1. VN [I4/mmm, #139]: r²SCAN theoretical density 6.04 g/cc, signed distance to the hull of all other phases (positive above) 132 meV per atom, atomisation energy per atom 5.95 eV per atom, total DOS at the Fermi energy 0.68 per eV per atom [measured: VN (NaCl type, Fm-3m): density = 6.102 g/cm³ (X-ray density); VN (cubic, Fm-3m): cohesive energy = 6.24 eV per atom (atomization enthalpy at 298 K, thermochemical cycle)]
2. AgZn5C3 [Pmc21]: r²SCAN theoretical density 6.58 g/cc, signed distance to the hull of all other phases (positive above) 35 meV per atom, atomisation energy per atom 3.66 eV per atom, total DOS at the Fermi energy 0.13 per eV per atom
3. RuCa$_4$O$_6$ [R$\bar{3}$c, #167]: r²SCAN E$_{form}$ -2.68 eV per atom
4. Ni$_8$Hf$_3$Sc$_5$ [Pm$\bar{3}$m, #221]: PBEsol cell volume per atom 15.4 Å³ per atom
5. SnMg$_2$Ba [P4/nmm, #129]: r²SCAN cell volume per atom 30.7 Å³ per atom
6. Fe$_5$O$_8$ [P4$_3$2$_1$2, #96]: r2SCAN+U magnetic moment per atom 0.31 μB per atom
7. BiVO4 [Cc]: r²SCAN E$_{form}$ -2.04 eV per atom
8. (10$\bar{1}$4) VCr$_4$CuOS$_7$ surface [R3m, #160]: r²SCAN surface energy 1.12 J m⁻²
9. MnSi2B2O8 [P321], double counting: following, bands: pbesol, kelvin: 600: PBEsol+DMFT at 600 K, paramagnetic E$_g$ (DMFT, paramagnetic) 6.8 eV, largest long-lived local moment of the paramagnet along a single axis from dynamical mean-field theory 4.90 Bohr magnetons, maximum DMFT instantaneous local moment √⟨m_z²⟩ 4.91 Bohr magnetons
10. Sc2NiCu [P21/m], (001) surface, no spin: r²SCAN work function φ 3.41 eV
11. Sr$_2$TeO$_5$ [C2/c, #15]: r²SCAN cell volume per atom 15.0 Å³ per atom
12. Cu$_3$YO$_3$ [R$\bar{3}$c, #167]: r²SCAN cell volume per atom 11.3 Å³ per atom
13. Ga$_2$FeLi [Fm$\bar{3}$m, #225], double counting: fixed, bands: r2scan, kelvin: 600: r2SCAN+DMFT at 600 K with a fixed double counting, paramagnetic DMFT gap in the paramagnetic phase 0.0 eV, largest long-lived local moment of the paramagnet along a single axis from dynamical mean-field theory 1.21 Bohr magnetons, maximum DMFT instantaneous local moment √⟨m_z²⟩ 2.05 Bohr magnetons
14. Be$_3$Sb$_2$P$_4$ [P$\bar{1}$, #2]: r2SCAN+rVV10 theoretical density 3.76 g/cc, signed distance to the hull of all other phases (positive above) 59 meV per atom, total DOS at the Fermi energy 0.03 per eV per atom
15. GeSeS$_3$ [Cmcm, #63]: r2SCAN+rVV10 magnetic moment per atom 0.00 μB per atom
16. OsCr$_2$O$_6$ [P4$_2$/mnm, #136]: r2SCAN+U saturation magnetisation μ_0M_s 0.00 T, ferromagnetic stabilization energy relative to the lowest competing magnetic order -79 meV per magnetic atom